FeRh8 (I4/mmm) / DFT-r2SCAN / electrons per atom (filled shells, Fe 3d): 6.4 / band centre from the Fermi level (filled shells, Fe 3d): -3.66 eV / electrons per atom (filled shells, Rh 4d): 8.2 / band centre from the Fermi level (filled shells, Rh 4d): -3.08 eV
K3LiCr2O8 (P-3m1) / DFT-r2SCAN / electrons per atom (filled shells, K 3p): 6.0 / band centre from the valence band top (filled shells, K 3p): -10.94 eV / electrons per atom (filled shells, Cr 3d): 3.9 / band centre from the valence band top (filled shells, Cr 3d): -3.39 eV / electrons per atom (filled shells, O 2p): 4.8 / band centre from the valence band top (filled shells, O 2p): -1.78 eV
La3Co4Ga2 (C2/m) / DFT-r2SCAN / electrons per atom (filled shells, La 5d): 2.3 / band centre from the Fermi level (filled shells, La 5d): -2.01 eV / electrons per atom (filled shells, La 4f): 0.2 / band centre from the Fermi level (filled shells, La 4f): -1.46 eV / electrons per atom (filled shells, Co 3d): 7.8 / band centre from the Fermi level (filled shells, Co 3d): -2.22 eV
Sr2ScRh4Sn3 (P-4m2) / DFT-r2SCAN / electrons per atom (filled shells, Sc 3d): 1.7 / band centre from the Fermi level (filled shells, Sc 3d): -2.20 eV / electrons per atom (filled shells, Rh 4d): 8.6 / band centre from the Fermi level (filled shells, Rh 4d): -2.35 eV / electrons per atom (filled shells, Sn 5s): 1.5 / band centre from the Fermi level (filled shells, Sn 5s): -7.91 eV
CaPt3Sn2 (P6/mmm) / DFT-r2SCAN / electrons per atom (filled shells, Pt 5d): 9.1 / band centre from the Fermi level (filled shells, Pt 5d): -3.67 eV / electrons per atom (filled shells, Sn 5s): 1.4 / band centre from the Fermi level (filled shells, Sn 5s): -8.57 eV / electrons per atom (filled shells, Sn 5p): 2.9 / band centre from the Fermi level (filled shells, Sn 5p): -4.33 eV
Ag3InSn2 (Cmcm) / DFT-r2SCAN / electrons per atom (filled shells, Ag 4d): 9.8 / band centre from the Fermi level (filled shells, Ag 4d): -5.30 eV / electrons per atom (filled shells, In 5s): 1.5 / band centre from the Fermi level (filled shells, In 5s): -5.28 eV / electrons per atom (filled shells, In 5p): 2.1 / band centre from the Fermi level (filled shells, In 5p): -3.15 eV
Rb3Cu8Se6 (C2/m) / DFT-r2SCAN / electrons per atom (filled shells, Rb 4p): 6.0 / band centre from the Fermi level (filled shells, Rb 4p): -11.88 eV / electrons per atom (filled shells, Cu 3d): 9.8 / band centre from the Fermi level (filled shells, Cu 3d): -2.38 eV / electrons per atom (filled shells, Se 4p): 5.0 / band centre from the Fermi level (filled shells, Se 4p): -3.51 eV
Ra2PtThO6 (Fm-3m) / DFT-r2SCAN / electrons per atom (filled shells, O 2p): 5.0 / band centre from the valence band top (filled shells, O 2p): -2.64 eV